DFT results

compound, system, method, result
first intermediate in the aqueous cleavage of the Ge-N bond of GeF3-NH2 (a cluster model of the oxidised surface of a nitride of Ge) by acid hydrolysis with H3O⁺, "3 further explicit waters, etchant at 1 mol/L, associative path; at this point: adduct", ωB97M-V/SMD//B3LYP-D4, "Wiberg bond order (WBO) of the germanium–nitrogen bond to the leaving group 0.81; IAO atomic charge at the Ge centre 1.86 e; IAO charge on the leaving N -0.93 e; WBI(Ge–O, new bond) 0.40"
second transition state in the aqueous cleavage of the Ge-N bond of GeF3-NH2 (a cluster model of the oxidised surface of a nitride of Ge) by H2O2 (keeping its O-O bond), "3 further explicit waters, etchant at 1 mol/L, associative path; at this point: H transfer", ωB97M-V/SMD//B3LYP-D4, Wiberg bond order (WBO) of the germanium–nitrogen bond to the leaving group 0.85; IAO atomic charge at the Ge centre 1.83 e; IAO charge on the leaving N -0.95 e
second transition state in the aqueous cleavage of the Ge-N bond of GeF3-NHGe(OH)3 (a cluster model of the oxidised surface of a nitride of Ge) by HF with H3O⁺, "3 further explicit waters, etchant at 1 mol/L, its parts already together, associative path; at this point: 3 H transfers", ωB97M-V/SMD//B3LYP-D4, Wiberg bond order (WBO) of the germanium–nitrogen bond to the leaving group 0.72; IAO atomic charge at the Ge centre 1.85 e; IAO charge on the leaving N -1.04 e
the third transition state in the aqueous cleavage of the Ge-N bond of GeF3-NH2 (a cluster model of the oxidised surface of a nitride of Ge) by H3PO4, "3 further explicit waters, etchant at 1 mol/L, associative path; at this point: Ge-N breaks and 3 H transfers", ωB97M-V/SMD//B3LYP-D4, Wiberg bond order (WBO) of the germanium–nitrogen bond to the leaving group 0.13; IAO atomic charge at the Ge centre 1.84 e; IAO charge on the leaving N -0.83 e
second intermediate in the aqueous cleavage of the Ge-N bond of GeF3-NHGe(OH)3 (a cluster model of the oxidised surface of a nitride of Ge) by HF, "3 further explicit waters, etchant at 1 mol/L, associative path; at this point: adduct", ωB97M-V/SMD//B3LYP-D4, "Wiberg bond order (WBO) of the germanium–nitrogen bond to the leaving group 0.63; IAO atomic charge at the Ge centre 1.89 e; IAO charge on the leaving N -0.92 e; WBI(Ge–O, new bond) 0.48"
third intermediate in the aqueous cleavage of the Ge-N bond of GeF3-NH2 (a cluster model of the oxidised surface of a nitride of Ge) by HF with H3O⁺, "3 further explicit waters, etchant at 1 mol/L, its parts already together, associative path; at this point: adduct", ωB97M-V/SMD//B3LYP-D4, "Wiberg bond order (WBO) of the germanium–nitrogen bond to the leaving group 0.51; IAO atomic charge at the Ge centre 1.86 e; IAO charge on the leaving N -0.74 e; WBI(Ge–O, new bond) 0.41"